{"compound": "LaRh3SnS2", "space_group": "R-3m", "method": "GGA-PBE", "ρ [g cm⁻³]": 7.42, "signed distance to the hull of all other phases (positive above) [meV per atom]": 149, "cohesive energy of the solid [eV/atom]": 5.24}
{"compound": "orthorhombic CsZnGaTe₃", "space_group": "C222₁", "method": "r2SCAN meta-GGA", "ρ [g cm⁻³]": 4.81, "signed distance to the hull of all other phases (positive above) [meV per atom]": 71, "cohesive energy of the solid [eV/atom]": 2.69}